First-principles data

At the HSE06 level, Ta on Si's site in diamond cubic Si (Fd-3m) (charge -1, spin 1, about Td symmetry, nucleus: Si with 4 Si at 2.36 Å, 6.67 Å from the atom with the most spin, mean of 12 alike) shows an integrated spin magnetization in the atom's Voronoi volume of 0.001 electrons. At the PBEsol on HSE06 geometries level, an interstitial H atom complexed with a Si antisite on the N site (H_{i}–Si_{N}) in β-silicon nitride (charge -1, spin 1/2, on the N site with 3 Si at a mean 1.74 Å, about C1 symmetry, nucleus: Si with 4 N at 1.70 to 1.74 Å, 4.05 Å from the atom with the most spin) (remark: this charge is never the stable one) shows an integrated spin magnetization in the atom's Voronoi volume of 0.006 electrons. At the HSE06 level, interstitial Si in α-quartz SiO2 (P3221) (charge +3, spin 1/2, about C1 symmetry, nucleus: Si with 4 O at 1.58 to 1.79 Å, part of the defect, 3.64 Å from the atom with the most spin) (remark: this charge is never the stable one) shows an integrated spin magnetization in the atom's Voronoi volume of 0.006 electrons, a s contribution to the site's PAW-sphere spin magnetisation of 0.001 electrons, a site-projected net spin of p character (PAW sphere) of 0.002 electrons and a d-orbital spin population in the atom's PAW sphere of 0.002 electrons. At the HSE06 level, an O vacancy (V_{O}) in polar orthorhombic hafnium oxide (Pca21, orthorhombic) (charge -1, spin 1/2, on the O site with 4 Hf at a mean 2.18 Å, about C1 symmetry, nucleus: Hf with 6 O at 2.05 to 2.23 Å, 3.22 Å from the atom with the most spin) (remark: the electron may be partly the host's own) shows an integrated spin magnetization in the atom's Voronoi volume of 0.122 electrons, a s contribution to the site's PAW-sphere spin magnetisation of 0.001 electrons, a site-projected net spin of p character (PAW sphere) of 0.002 electrons and a d-orbital spin population in the atom's PAW sphere of 0.082 electrons.